A neutral Pb antisite on the Se site (Pb_{Se}) (site 1 of 7) in Pb₅Sn₃SSe₇ [Pm, monoclinic] (32-atom cell, μi = μi(pure element)) was studied in GGA-PBEsol, where its formation energy equals 2.5 eV.

Within r²SCAN, a neutral native Ag interstitial (Agᵢ) in KAgRuF₆ [P312, trigonal] (27-atom cell, μi = μi(pure element)) is found to have a formation energy of 0.8 eV.

Within GGA-PBEsol, a neutral missing Ca atom (v_{Ca}) in Ca₂Ag₄ZnGa₃ [P4̄m2, tetragonal] (30-atom cell, μi = μi(pure element)) is found to have a formation energy of 3.1 eV.

Within r²SCAN, a neutral missing Al atom (v_{Al}) in Rh₃Zn₂Al [Cmmm, orthorhombic] (36-atom cell, μi = μi(pure element)) is found to have a formation energy of 4.7 eV.

Within GGA-PBEsol, a neutral Pt antisite on the Co site (Pt_{Co}) in Co₂PtCu₁₂Al [C2/m, monoclinic] (32-atom cell, μi = μi(pure element)) is found to have a formation energy of -1.1 eV.

A neutral missing Te atom (v_{Te}) (site 1 of 3) in a sheet of ordered MoSe₀.₅Te₁.₅ (36-atom cell, μi = μi(pure element)) was studied in PET-OMAD-S (machine-learned potential), where its formation energy equals 2.2 eV.

A neutral missing Ba atom (v_{Ba}) in Ba₂MgAl₇ [P4̄m2, tetragonal] (30-atom cell, μi = μi(pure element)) was studied in GGA-PBEsol, where its formation energy equals 3.4 eV.

A neutral interstitial H atom (Hᵢ) in Ti₂IrGe₂ [P4/mnc, tetragonal] (40-atom cell, μi = μi(pure element)) was studied in GGA-PBEsol, where its formation energy equals -0.1 eV.

A neutral interstitial C atom (Cᵢ) in La₂Pd₅P₂ [P4/mmm, tetragonal] (36-atom cell, μi = μi(pure element)) was studied in rev-vdW-DF2 (remark: doubtful: it includes the strain energy of another functional's geometry), where its formation energy equals 1.8 eV.

Within PET-OMat-S (machine-learned potential), a neutral W vacancy (site 1 of 3) in W5Mo3 [P4/mmm] (32-atom cell, Mo-rich) is found to have a formation energy of 3.0 eV.

A neutral missing As atom (v_{As}) in SrAuAs [P6₃/mmc, hexagonal] (24-atom cell, μi = μi(pure element)) was studied in MS-PBEl (remark: doubtful: it includes the strain energy of another functional's geometry), where its formation energy equals 2.6 eV.

Within SCAN+rVV10, a neutral missing Zr atom (v_{Zr}) in ZrSnPtS₆ [Cm, monoclinic] (36-atom cell, μi = μi(pure element)) (remark: doubtful: it includes the strain energy of another functional's geometry) is found to have a formation energy of 8.4 eV.

Within r²SCAN, a neutral Al antisite on the As site (Al_{As}) (site 1 of 4) in GaAl₆As₇ [I4̄m2, tetragonal] (28-atom cell, μi = μi(pure element)) is found to have a formation energy of 3.4 eV.

Within TM, a neutral native Ti interstitial (Tiᵢ) in Ti₅Co₃ [P6₃/mcm, hexagonal] (32-atom host supercell, Co-rich regime) (remark: doubtful: it includes the strain energy of another functional's geometry) is found to have a formation energy of 2.1 eV.

Within GGA-PBEsol, a neutral Ag antisite on the Ni site (Ag_{Ni}) in Ni₃AgIn₂ [P6̄m2, hexagonal] (36-atom cell, μi = μi(pure element)) is found to have a formation energy of 0.5 eV.

A neutral He interstitial in VBr2 [P-3m1] (27-atom cell, V-rich) was studied in rVV10 (remark: not the ground state), where its formation energy equals 0.4 eV.

Within PET-OMat-S (machine-learned potential), a neutral missing Al atom (v_{Al}) in Nb₂CuAl₃ [R3̄m, rhombohedral] (24-atom cell, μi = μi(pure element)) is found to have a formation energy of 2.0 eV.

Within HSE06, a neutral missing Sc atom (v_{Sc}) (site 2 of 2) in Ba₄Sc₃O₁₀ [I4/mmm, tetragonal] (34-atom cell, μi = μi(pure element)) (remark: doubtful: it includes the strain energy of another functional's geometry) is found to have a formation energy of 16.8 eV.

Within GGA-PBEsol, a neutral missing Ga atom (v_{Ga}) (4-fold site) in Sr₂Zn₄Ga₃Ge [C222, orthorhombic] (30-atom cell, μi = μi(pure element)) is found to have a formation energy of 0.8 eV.

A neutral missing Pt atom (v_{Pt}) (4-fold site) in La₂Pt₃NiSi₄ [P4̄m2, tetragonal] (30-atom cell, μi = μi(pure element)) was studied in r²SCAN, where its formation energy equals 2.7 eV.

Within r²SCAN, a neutral Ag-on-Au antisite in Mg3AuAg2 [P-3m1] (36-atom cell, from the pure elements) is found to have a formation energy of 0.9 eV.

Within GGA-PBEsol, a neutral missing B atom (v_{B}) in TiMoB₄ [P6/mmm, hexagonal] (24-atom cell, μi = μi(pure element)) is found to have a formation energy of 0.8 eV.

Within GGA-PBEsol, a neutral native Sb interstitial (Sbᵢ) in Nb₄GeC₂Sb [P6̄m2, hexagonal] (32-atom cell, μi = μi(pure element)) (remark: doubtful) is found to have a formation energy of 3.8 eV.

A neutral missing Te atom (v_{Te}) (site 3 of 3) in NbW₃Se₅Te₃ [Cm, monoclinic] (24-atom cell, μi = μi(pure element)) was studied in PET-MAD-S 1.6 (machine-learned potential) (remark: doubtful: it includes the strain energy of another functional's geometry), where its formation energy equals 2.4 eV.

Within HSE06+D3(BJ), a neutral missing Se atom (v_{Se}) (site 1 of 5) in Sb₂SnSe₅ [P1, triclinic] (32-atom cell, μi = μi(pure element)) (remark: doubtful: it includes the strain energy of another functional's geometry) is found to have a formation energy of 1.5 eV.

Within SevenNet-l3i5 (machine-learned potential), a neutral missing Li atom (v_{Li}) in Li₃TaO₄ [I4̄3m, cubic] (32-atom cell, μi = μi(pure element)) is found to have a formation energy of 4.2 eV.

A neutral native O interstitial (Oᵢ) in AlSeO₄F [P1̄, triclinic] (28-atom cell, μi = μi(pure element)) was studied in WC (remark: doubtful: it includes the strain energy of another functional's geometry), where its formation energy equals 2.2 eV.

A neutral missing Al atom (v_{Al}) (site 2 of 2) in Ti₂TaRu₆Al₃ [P3̄m1, trigonal] (36-atom cell, μi = μi(pure element)) was studied in GGA-PBEsol, where its formation energy equals 5.1 eV.

A neutral missing N atom (v_{N}) (next to 1 Al and 3 Ga) in GaAl₂N₂P [P3m1, trigonal] (24-atom cell, μi = μi(pure element)) was studied in r²SCAN, where its formation energy equals 3.1 eV.

Within r²SCAN, a neutral missing Zn atom (v_{Zn}) (site 5 of 5) in Cd₂Zn₅Te₇ [R3m, rhombohedral] (42-atom cell, μi = μi(pure element)) is found to have a formation energy of 2.7 eV.

Within GAM, a neutral Nb vacancy (site 3 of 3) in Ta2Nb5 [I4/mmm] (35-atom cell, Nb-rich) (remark: doubtful: it includes the strain energy of another functional's geometry) is found to have a formation energy of 4.3 eV.

A neutral Ti antisite on the Pd site (Ti_{Pd}) in Ti₂PdN [R3̄m, rhombohedral] (28-atom cell, μi = μi(pure element)) was studied in HSE06 (remark: doubtful: it includes the strain energy of another functional's geometry), where its formation energy equals 0.8 eV.